Calculated properties

| formula | system | method | remark | adsorption energy, defined as E(adsorbate/surface) − E(surface) − E(free adsorbate) [eV] | ΔE_ads relative to ½ F2(g) [eV] |
|---|---|---|---|---|---|
| atomic F adsorbed on α-cristobalite SiO2(101) with 4.9 NH2 per nm² | adsorbate surface density 0.61 × 10¹⁸ m⁻² | ωB97M-V//r²SCAN+rVV10 | not checked against measurements; the surface is metastable, as it has a lower form; at best metastable, as a reacted form is lower in r2SCAN+rVV10 | -1.41 | -0.59 |